According to r²SCAN+rVV10, a surface O atom (bonded to 4 Y; 1.6 Å below the surface's top heavy atom; one of 12 alike) of bare (111) surface of cubic bixbyite Y2O3 has a shortest O–Y bond of 2.24 Å and a longest O–Y bond length of 2.40 Å.